{"compound": "GaY₂LaO₆", "space_group": "#9", "method": "r2SCAN", "formation energy [eV/atom]": -3.40}
{"compound": "CuPbO₂", "space_group": "#74", "method": "HSE06", "mean altermagnetic splitting in HSE06 [eV]": 0.053}
{"compound": "Fe₃S₂I₅", "space_group": "#82", "method": "r²SCAN+U+rVV10", "volume [Å³/atom]": 34.5}
{"compound": "AlFeMgTe₄", "space_group": "#156", "method": "r2SCAN", "magnetic moment [μB/atom]": 0.00}
{"compound": "V₅Nb₂O₁₀", "space_group": "#2", "method": "r2SCAN", "formation energy [eV/atom]": -2.52}
{"compound": "Ti₂O₃", "space_group": "#15", "method": "r²SCAN+U", "calculated least direct gap [eV]": 1.10}
{"compound": "Fe₄Ti₃Ge", "space_group": "#123", "system": "double counting: fixed, bands: r2scan, kelvin: 600", "method": "r²SCAN+DMFT at 600 K with a fixed double counting", "magnetic ions' share of the states at the poorer edge of the gap by DMFT, taken as 0 if there is no gap or a wide band sets it [%]": 0.00}
{"compound": "Mn3SiO8", "space_group": "C2/m", "method": "r²SCAN+U", "calculated band gap [eV]": 1.15}
{"compound": "MoAu₄O₄", "space_group": "#14", "method": "r2SCAN", "formation energy [eV/atom]": -0.88}
{"compound": "HfTa2Sn3", "space_group": "P212121", "method": "r2SCAN", "magnetic moment [μB/atom]": 0.00}
{"compound": "Cs₂Se", "space_group": "#225", "method": "r2SCAN", "shear modulus [GPa]": 5, "Young's modulus [GPa]": 13}
{"compound": "Sc2Ta2N", "space_group": "P4/nmm", "method": "r2SCAN", "largest atomic moment [μB]": 0.56, "magnetisation [T]": 0.00, "size of the spin polarisation at Fermi level [%]": 1}
{"compound": "Mo₂AlSr₂Ba₂LiO₁₂", "space_group": "#141", "method": "HSEsol", "magnetic moment [μB/atom]": 0.00}
{"compound": "Co₃TcTh₂", "space_group": "#166", "system": "treated as non-magnetic", "method": "r2SCAN", "calculated band gap [eV]": 0.00}
{"compound": "Ca6MnBi3N2", "space_group": "I4/mmm", "method": "r²SCAN+rVV10", "density [g/cm³]": 5.47, "energy above competing phases [meV/atom]": 30, "cohesive energy [eV/atom]": 3.90, "states at Fermi level [per eV per atom]": 0.18}
{"compound": "SrMgH4", "space_group": "Cmc21", "method": "r2SCAN", "volume [Å³/atom]": 12.4}
{"compound": "Cu₂Nd₂O₅", "space_group": "#84", "method": "r²SCAN+U", "remark": "4f moments left out", "largest atomic moment [μB]": 0.60, "magnetisation [T]": 0.00, "lead of parallel spins over the best other order [meV per magnetic atom]": -24}
{"compound": "GeSiS", "space_group": "#63", "method": "r²SCAN+rVV10", "volume [Å³/atom]": 21.9}
{"compound": "ZrNH", "space_group": "#189", "method": "HSE06", "calculated band gap [eV]": 1.89}
{"compound": "RuCoV₂GeAs", "space_group": "#11", "method": "r2SCAN", "formation energy [eV/atom]": -0.36}
{"compound": "Cd₄SiAs₂Te₃", "space_group": "#5", "method": "HSE06 with spin-orbit coupling", "excess of the least direct gap over the band gap by HSE06 with spin-orbit coupling [eV]": 0.00, "narrowing of HSE06's band gap by spin-orbit coupling [eV]": 0.18}
{"compound": "Ti₂Zn₃N₄", "space_group": "#26", "method": "r2SCAN", "volume [Å³/atom]": 12.9}
{"compound": "Sc₂Mg₂O₅", "space_group": "#10", "method": "r2SCAN", "magnetic moment [μB/atom]": 0.00}
{"compound": "TcMn₂Si", "space_group": "#139", "system": "double counting: fixed, bands: pbesol, kelvin: 600", "method": "PBEsol+DMFT at 600 K with a fixed double counting", "magnetic ions' share of the states at the poorer edge of the gap by DMFT, taken as 0 if there is no gap or a wide band sets it [%]": 0.00}
{"compound": "NbRbCs₂Se₄", "space_group": "#19", "method": "HSEsol", "magnetic moment [μB/atom]": 0.00}
{"compound": "VYLiO₄", "space_group": "#26", "method": "r²SCAN+U", "calculated band gap [eV]": 1.69}
{"compound": "GeTaO₄", "space_group": "#52", "method": "r2SCAN", "volume [Å³/atom]": 11.7}
{"compound": "Ba3RuO5", "space_group": "Immm", "method": "r2SCAN", "magnetic moment [μB/atom]": 0.00}
{"compound": "Sc5Co8Sn3", "space_group": "Pm-3m", "method": "r2SCAN", "magnetic moment [μB/atom]": 0.00}
{"compound": "(001) Al₂Si₂O₉H₄ surface", "space_group": "#9", "method": "r²SCAN+rVV10", "surface energy [J/m2]": 0.50, "observed": "Al2Si2O9H4 (kaolinite, P1): surface energy 0.25 J/m² ((001) face, basal face, in dry atmosphere)"}
{"compound": "ZrMn2Be3", "space_group": "P6/mmm", "system": "(0001) surface", "method": "r2SCAN", "surface energy [J/m2]": 2.02}
{"compound": "InCu₂BiTe₄", "space_group": "#1", "method": "r²SCAN+rVV10", "calculated least direct gap [eV]": 0.07}